CuAu-ordered GaAlN2 (P-4m2, No. 115) by PET-OMat-S (machine-learned potential) -> V/N 11.2 Å³/atom